{"compound": "MnGa4", "space_group": "Im-3m", "method": "r2SCAN+DMFT at 600 K with a fixed double counting, paramagnetic, with an assumed rate for phonons", "remark": "with mostly assumed scattering", "electrical resistivity at 600 K from dynamical mean-field theory [μΩ cm]": 82}
{"compound": "CoRu₈", "space_group": "I4/mmm, #139", "method": "r2SCAN+DMFT at 600 K with a fixed double counting, paramagnetic, with an assumed rate for phonons", "remark": "with mostly assumed scattering", "electrical resistivity at 600 K from dynamical mean-field theory [μΩ cm]": 11, "thermopower at 600 K from DMFT [μV/K]": 9.4}
{"compound": "Ga₂Mn₆Sn₄Th", "space_group": "P6/mmm, #191", "method": "r2SCAN+DMFT at 600 K with a fixed double counting, paramagnetic, with an assumed rate for phonons", "electrical resistivity at 600 K from dynamical mean-field theory [μΩ cm]": 214, "Seebeck coefficient S of the paramagnetic phase at T = 600 K from DMFT [μV/K]": -1}
{"compound": "Ga₂Mn", "space_group": "P4/mmm, #123", "method": "r2SCAN+DMFT at 600 K with a fixed double counting, paramagnetic, with an assumed rate for phonons", "electrical resistivity at 600 K from dynamical mean-field theory [μΩ cm]": 137}
{"compound": "Fe₅Ni₄", "space_group": "I4/mmm, #139", "method": "r2SCAN+DMFT at 600 K with a fixed double counting, paramagnetic, with an assumed rate for phonons", "electrical resistivity at 600 K from dynamical mean-field theory [μΩ cm]": 70, "Seebeck coefficient S of the paramagnetic phase at T = 600 K from DMFT [μV/K]": 2}
{"compound": "CoGa₂Ni", "space_group": "P4/mmm, #123", "method": "r2SCAN+DMFT at 600 K with a fixed double counting, paramagnetic, with an assumed rate for phonons", "remark": "with mostly assumed scattering", "electrical resistivity at 600 K from dynamical mean-field theory [μΩ cm]": 31}